Simulation summary

Cs2CaI4 (No. 139), +1.6% biaxial (001) strain at constant perpendicular cell length by PBEsol => average electronic part of the relative permittivity 3.176, zero-frequency electronic refractive index (directional average) 1.782, extraordinary minus ordinary refractive index -0.009
PbTa2O6 (P4/mmm), +2.25% uniaxial strain along [001] by HLE16 => average electronic part of the relative permittivity 5.908, zero-frequency electronic refractive index (directional average) 2.431, extraordinary minus ordinary refractive index -0.047
Sr3As2 (No. 164) by LDA (remark: doubtful) => average electronic part of the relative permittivity 9.146, zero-frequency electronic refractive index (directional average) 3.024
Na2Sn2O5 (C2/m) by PBEsol (remark: doubtful) => average electronic part of the relative permittivity 3.519, zero-frequency electronic refractive index (directional average) 1.876